Computed values

Sc5As4Se (Immm) was studied in BEEF-vdW (remark: doubtful: it includes the strain energy of another functional's geometry), where its heat of formation equals -1.4 eV atom⁻¹.